Computed values

At the hybrid DFT (HSE06) level, the Zr_Hf-S_O associate in monoclinic hafnium oxide (space group #14) (charge -1, spin 1/2, on the O site with 3 Hf at a mean 2.08 Å, about C1 symmetry, nucleus: Hf with 7 O at 2.05 to 2.27 Å, 3.16 Å from the atom with the most spin) (remark: hardly checked against measurements for such a metal; the isotropic part lacks core polarization) shows a smallest-magnitude principal value of the ¹⁷⁷Hf hyperfine tensor of -7.49 MHz, a principal component of A(¹⁷⁷Hf) with the second-largest magnitude of -16.3 MHz and a ¹⁷⁷Hf HFC principal value Aii (greatest in magnitude) of -19.6 MHz.
At the DD-PBE0 on r2SCAN geometries level, an excess Ba atom dissolved in porous OSG (SiCOH) at two methyl groups per three Si (charge +2, Fermi level at mid-gap, mean over cells' lowest sites) (remark: not checked against measurements; the glass is a bond-switching model) shows a solution energy relative to an isolated Ba atom of -4.81 eV.
According to RPBE//rev-vdW-DF2, the reaction Rh(CH2CHCH2)(CO)2* → Rh(CH2CHCH)(CO)2* + H* on Al/Rh-terminated RhAl(110) precovered with 15.8 Rh per nm² (1.01 nm² cell) (remark: it may split as it lands) has an intrinsic activation energy of the surface step, from the adsorbed reactant of 0.49 eV.
At the optB88-vdW on rev-vdW-DF2 geometries level, an ordered monolayer of the carboxylic acid C19H38O2 (R-COOH → RCOO* + H*, R = octadecyl, H* on a surface anion) on uncovered (110) surface of TiO2 with the rutile structure (remark: not checked against measurements; sensitive to the slab's thickness; a small difference, which magnifies errors; at one density or more, not every molecule is bonded to the surface; at one density or more, protons moved, so the layer isn't quite the equation's product) shows a reaction energy ΔEr per molecule inserted into the monolayer (from 3.49 to 5.23 molecules/nm², negative if downhill) of -3.1 eV.
According to r2SCAN ΔSCF on r2SCAN+rVV10 geometries, an F atom (bonded to 3 Rh of the surface; one of 2 alike) of the adsorbed product of the step WF5* → WF4* + F* (earlier: WF6 dissociates at its bond to F) on bare Rh(111) surface (coverage 1.01 per nm²) (remark: not checked against measurements; the product may have lower forms) has a ΔBE(F 1s) vs. F bonded to W in WF6(g) (adsorbate-free surface work function Φ added) of -5.61 eV, a F 1s BE shift, initial-state part (adsorbate-free surface WF added, reference: F bonded to W in gas-phase WF6) of -1.84 eV and a F 1s BE shift due to final-state effects, referenced to F bound to W in WF6 vapor (WF of the adsorbate-free surface added to the BE) of -3.77 eV.
At the hybrid DFT (HSE06) level, P on In's site near the interface of Al2O3 on In-terminated InP(001) (0.4 Å into the InP from interface 1, the upper cation-terminated (001) face of InP against Al2O3, at a site bonded to 3 O + 2 P) (remark: one site in one model; one charge is only metastable; this method missed its lab check; includes rebonding) shows an ε_vert(-1→-2) − E_VBM(InP) of 2.08 eV, a structural relaxation energy after vertical charging, q = -1 to q = -2 of 0.56 eV, an ε_vert(-2→-1) − E_VBM(InP) of 0.63 eV, a structural relaxation energy after vertical charging, q = -2 to q = -1 of 0.88 eV and a mass-weighted displacement ΔQ between charge states -1 and -2 of 10.8 amu^½ Å.
At the BEEF-vdW + harmonic transition-state theory on rescaled rev-vdW-DF2 geometries and vibrations level, near-surface diffusion of F deeper into Si/Ti-terminated TiSi(210) (axes b < c < a, the most weakly bound atom of an adsorbed layer of 5.1 F atoms/nm² (5 per cell), with the others left on the surface, from its most stable site on the surface to that up to 2.15 Å deep) (remark: not checked against measurements) shows a lg(k/s⁻¹) at 200 °C of -11.4, a lg(k/s⁻¹) at 300 °C of -7.3 and a lg(k/s⁻¹) at 400 °C of -4.4.
At the HSE06 ΔSCF on r2SCAN geometries level, the V_N-Be_B associate in hexagonal boron nitride (at the measured lattice, charge +2, atom: Be with 3 N at 1.56 to 1.89 Å, part of the defect) (remark: such values missed their lab check, which had only other elements) shows a Be 1s core-level binding energy shift relative to substitutional Be on the B site in charge state -1 of 5.22 eV.